Calculated properties

Formula	System	Method	Remark	Thermochemical threshold at 0 K [eV]
neutral loss of PH3 on electron ionization of gaseous SiH2(PH3) (products: SiH2⁺ + PH3 + 2 e⁻)	-	ωB97M-V//ωB97X-D3(BJ)	not checked against measurements	9.97
electron-impact ion-pair formation from gas-phase AsOCl giving AsCl⁺ and O⁻	-	B2GP-PLYP-D3(BJ)//ωB97X-D3(BJ)	not checked against measurements	12.73
gas-phase ion-pair formation e⁻ + Si(allyl)Me3 → SiMe3⁺ + allyl⁻ + e⁻	-	CCSD(T)//ωB97X-D3(BJ)	not checked against measurements	9.09
the gas-phase dissociative ionization e⁻ + SiMe2(NHtBu) → SiMe2⁺ + NHtBu + 2 e⁻	-	B2GP-PLYP-D3(BJ)//ωB97X-D3(BJ)	not checked against measurements	10.87
the gas-phase ion-pair formation e⁻ + AlH2Me → AlH2⁺ + CH3⁻ + e⁻	-	ωB97M-V//ωB97X-D3(BJ)	not checked against measurements	10.50
gas-phase ion-pair formation e⁻ + SiMe2Br2 → SiMe2Br⁺ + Br⁻ + e⁻	-	B2GP-PLYP-D3(BJ)//ωB97X-D3(BJ)	not checked against measurements	7.52
gas-phase dissociative ionization e⁻ + MgMeCl → MgCl⁺ + CH3 + 2 e⁻	-	B2GP-PLYP-D3(BJ)//ωB97X-D3(BJ)	not checked against measurements	10.39
gas-phase dissociative electron attachment e⁻ + SiMe3(CH2Ph) → SiMe2(CH2Ph)⁻ + CH3	-	ωB97M-V//ωB97X-D3(BJ)	not checked against measurements	2.82
gas-phase ion-pair formation e⁻ + GaMe(OH)2 → GaMe(OH)⁺ + OH⁻ + e⁻	-	CCSD(T)//ωB97X-D3(BJ)	not checked against measurements	9.54
reaction SeO2F(g) + e⁻ → SeO2(g) + F⁻(g)	-	ωB97M-V//ωB97X-D3(BJ)	not checked against measurements	-1.53
gas-phase dissociative ionization e⁻ + TiCl4(OMe2) → TiCl3(OMe2) + Cl⁺ + 2 e⁻	-	ωB97M-V//ωB97X-D3(BJ)	not checked against measurements	15.82
gas-phase ion-pair formation e⁻ + ZnEtF → ZnF⁻ + C2H5⁺ + e⁻	-	CCSD(T)//ωB97X-D3(BJ)	not checked against measurements	9.28
the gas-phase dissociative electron attachment e⁻ + HfCl3(OSiH3) → HfCl2(OSiH3)⁻ + Cl	-	PBE0-D3(BJ)//ωB97X-D3(BJ)	not checked against measurements	4.16
Rh(CO)2⁻ + SiH3 channel of dissociative attachment to Rh(SiH3)(CO)2 in the gas phase	-	B2GP-PLYP-D3(BJ)//ωB97X-D3(BJ)	not checked against measurements	0.51
gas-phase dissociative electron attachment e⁻ + IrCp(CO)(PF3) → IrCp(PF3)⁻ + CO	-	B2GP-PLYP-D3(BJ)//ωB97X-D3(BJ)	not checked against measurements	1.40
ionizing electron–AuCl(PH3) collision producing AuCl + PH3⁺ + 2e in the gas phase	-	PBE0-D3(BJ)//ωB97X-D3(BJ)	not checked against measurements	12.16
CrOCl2⁺ formation from gas-phase CrOCl3 (e⁻ + CrOCl3 → CrOCl2⁺ + Cl + 2e⁻)	-	ωB97M-V//ωB97X-D3(BJ)	not checked against measurements	12.70
the gas-phase dissociative electron attachment e⁻ + Y(EtCp) → Y + EtCp⁻	-	ωB97M-V//ωB97X-D3(BJ)	not checked against measurements; a ground state's spin is unsure; an atom's spin-orbit lowering may be too small	2.33
gas-phase dissociative electron attachment e⁻ + SnMe2(OMe)2 → SnMe(OMe)2⁻ + CH3	-	B2GP-PLYP-D3(BJ)//ωB97X-D3(BJ)	not checked against measurements	0.41
NH2⁻ + RhCl fragmentation channel in DEA to gaseous RhCl(NH2)	-	PBE0-D3(BJ)//ωB97X-D3(BJ)	not checked against measurements; a ground state's spin is unsure	1.89
the gas-phase dissociative ionization e⁻ + PtBr2 → PtBr + Br⁺ + 2 e⁻	-	ωB97M-V//ωB97X-D3(BJ)	not checked against measurements	14.46
gas-phase dissociative electron attachment e⁻ + SiCpF → SiF + Cp⁻	-	PBE0-D3(BJ)//ωB97X-D3(BJ)	not checked against measurements	1.57
Ni(CO)2⁻ + C2H4 channel of dissociative attachment to Ni(C2H4)(CO)2 in the gas phase	-	B2GP-PLYP-D3(BJ)//ωB97X-D3(BJ)	not checked against measurements; the double hybrid and the other functionals disagree; spin-contaminated	2.86
gas-phase dissociative electron attachment e⁻ + SnH2Et2 → SnHEt2⁻ + H	-	PBE0-D3(BJ)//ωB97X-D3(BJ)	not checked against measurements	1.52
Hf(GeH3)Cl2 + Cl⁺ + 2e⁻ channel in the electron ionization of gas-phase Hf(GeH3)Cl3	-	PBE0-D3(BJ)//ωB97X-D3(BJ)	not checked against measurements	18.35
the gas-phase dissociative ionization e⁻ + BF2Cl → BFCl + F⁺ + 2 e⁻	-	PBE0-D3(BJ)//ωB97X-D3(BJ)	not checked against measurements	24.47
neutral loss of OH on electron ionization of gaseous SnCl2(OH)2 (products: SnCl2(OH)⁺ + OH + 2 e⁻)	-	r²SCAN-D4//ωB97X-D3(BJ)	not checked against measurements	12.06
reaction AlHF2(g) + e⁻ → AlF2(g) + H⁻(g)	-	CCSD(T)//ωB97X-D3(BJ)	not checked against measurements	2.94
gas-phase ion-pair formation e⁻ + Bi(NMe2)2 → Bi(NMe2)⁺ + NMe2⁻ + e⁻	-	r²SCAN-D4//ωB97X-D3(BJ)	not checked against measurements	7.71
gas-phase dissociative ionization e⁻ + GeMe3(SMe) → GeMe3⁺ + SMe + 2 e⁻	-	B2GP-PLYP-D3(BJ)//ωB97X-D3(BJ)	not checked against measurements	9.65
gas-phase dissociative ionization e⁻ + Mo(cod)(CO)4 → Mo(cod)(CO)3⁺ + CO + 2 e⁻	cod: 1,5-cyclooctadiene	PBE0-D3(BJ)//ωB97X-D3(BJ)	not checked against measurements	8.55
PF2⁺ formation from gas-phase PF3 (e⁻ + PF3 → PF2⁺ + F + 2e⁻)	-	ωB97M-V//ωB97X-D3(BJ)	not checked against measurements	14.38